Calculated properties

Calculations on interstitial H in Be3SeS2 [Pmn21] with r²SCAN, against HSE06's band edges yield a donor depth below Ec of 1.76 eV, an acceptor ionization energy ΔEA from the valence band edge of 1.32 eV, a deepest defect level measured from the nearest band edge of 1.32 eV and a formation energy of H_i⁺ at the VBM of 1.43 eV.

With r2SCAN, we obtain for Zr2N [Fd-3m] a cell volume per atom of 16.3 A^3/atom.

With r2SCAN, we obtain for the (011) surface of CaBiZnO2(AsO4) [Pnma] a surface formation energy of 0.81 J/m².

Calculations on YTiSbO6 [P312] with HSE06 yield a theoretical smallest direct band-gap energy Eg,dir of 4.78 eV.

Calculations on interstitial H (H_i) in Y7Pd2Au [Cmc21] with BEEF-vdW yield an Eb of one added H atom of 0.84 eV, a relaxation volume Ω_rel of an interstitial hydrogen atom of 3.6 Å³ and a change in total magnetic moment of the cell on adding one H atom of -1.64 Bohr magnetons.

With r²SCAN+rVV10, we obtain for GeAs2O7 [R-3c] a net spin moment of 0.00 μ_B/atom.

With r²SCAN+rVV10, we obtain for a neutral Se vacancy in NaNbMo3Se6S2 [P63/mmc] (Se-rich) a defect formation energy of 2.92 eV.

Calculations on LiLa2FeO6 [R-3] with HSE06 yield a theoretical smallest direct band-gap energy Eg,dir of 2.84 eV.

With r2SCAN, we obtain for Zr3In [Pm-3n] a heat of formation of -0.28 eV/atom.

With HSEsol, we obtain for CuMgBeAlS4 [Pc] a heat of formation of -1.18 eV/atom.

With r²SCAN+rVV10, we obtain for MnIrBi4 [P21212] a ρ of 11.72 g/cm³, a formation energy with respect to competing phases of 168 meV atom⁻¹, a cohesion energy of 3.53 eV/atom and a D(EF) of 0.29 per eV per atom.

Calculations on interstitial H (H_i) in Ni5Pd [Cmmm] with r2SCAN yield an Eb of one added H atom of -0.15 eV, a relaxation volume Ω_rel of an interstitial hydrogen atom of 1.8 Å³, a change in total magnetic moment of the cell on adding one H atom of -0.65 Bohr magnetons and a net magnetic moment reduction caused by one added H atom of 0.65 Bohr magnetons.

Calculations on SrLaRu2O6(010) surface [Pmn21] with r2SCAN yield a surface formation energy of 1.21 J/m².

Calculations on Fe4Ni18AlB6 [Imm2] with r2SCAN yield a cell volume per atom of 9.7 A^3/atom.

Calculations on CoNi9 [P21] with r2SCAN yield a heat of formation of 0.03 eV/atom.

With RPBE, we obtain for Hf10TaNbSi20As4(100) surface [P-1] a RPBE ΔE_ads(*H) of 0.02 eV, a RPBE-calculated adsorption energy E_ads for OH of 0.52 eV and a RPBE adsorption energy of H relative to that of OH of -0.50 eV.

Calculations on La2ThScNi4 [Pm] with r2SCAN yield an elongation of the equilibrium crystal shape of 1.11, a flatness of the equilibrium crystal habit of 1.05, a dominant facet family's share of the equilibrium crystal shape (ECS) area of 17 %, a weighted surface energy of the Wulff shape of 1.12 J/m², an energy of formation of a 5 nm nanocrystal of -0.144 eV/atom and a particle sphericity from the Wulff construction of 0.95.

Calculations on Nb3MoCo2Ni2Si4 [Pm] with r2SCAN yield a net spin moment of 0.00 μ_B/atom.

With GW (G0W0@r²SCAN), we obtain for BiTa3O9 [Pnma] (start: r²SCAN) a theoretical band gap Eg of 4.42 eV.

Calculations on Y6Mg5Si4 [Immm] with r2SCAN yield a largest atomic magnetic moment of 0.23 Bohr magnetons, a spontaneous magnetization of 0.02 T, an absolute spin polarisation at the Fermi level of 19 % and a magnetic energy difference ΔE = E_other − EFM (lowest-energy other order) of 15 meV per magnetic atom.

Calculations on K7BaW8O24 [Pm-3m] with r2SCAN yield a heat of formation of -2.37 eV/atom.

With LDA, we obtain for a dilute Ga solute in NbGe2 [Pnma] a solution energy of Ga of 0.53 eV, a solution enthalpy ΔH_sol of Ga at the solid solubility limit of 0.81 eV, a Ga solute misfit volume ΔV of 1.3 Å³ and an enthalpy of solution at saturation relative to that from the pure element of 0.28 eV.

With r2SCAN, we obtain for Mn2Ir3Ge2 [Immm] a cell volume per atom of 14.3 A^3/atom.

Calculations on MoSiSb [P4/nmm] with r2SCAN yield a theoretical band gap Eg of 0.00 eV.

With r²SCAN+rVV10, we obtain for Mg4SnAs4 [Pnma] a bulk modulus K of 54 GPa.

With the study of adsorption in HSE06 (starting from r²SCAN's structures), we obtain for Lu2Te3(001) surface [Fddd] a CO adsorption energy (HSE06) of -0.52 eV.

Calculations on NaP [P212121] with r2SCAN yield a net spin moment of 0.00 μ_B/atom.

With r2SCAN, we obtain for CsTa8Si2Te8 [P4/m] a net spin moment of 0.00 μ_B/atom.

Calculations on GdHf3Ti8O23F [P1] with HSE06 yield a theoretical band gap Eg of 4.92 eV.

With r2SCAN, we obtain for CdZnGe2P4 [I-4] a theoretical smallest direct band-gap energy Eg,dir of 1.42 eV.

Calculations on TlGeCl3 [P212121] with r²SCAN+rVV10 yield a cell volume per atom of 28.3 A^3/atom.

With r²SCAN+rVV10, we obtain for CsTi2ZnSb5 [Cmmm] a ρ of 5.84 g/cm³, a formation energy with respect to competing phases of 97 meV atom⁻¹, a cohesion energy of 3.29 eV/atom and a D(EF) of 0.45 per eV per atom.